Computed values

| Compound | Space group | System | Theory | Volume [Å3/atom] |
|---|---|---|---|---|
| LiBSe2 | I-42d | at 1.5 GPa | r2SCAN+D3(BJ) | 17 |
| hexagonal titanium bismuth sulfide (TiBiS2) | P-6m2, hexagonal | - | r2SCAN meta-GGA | 22 |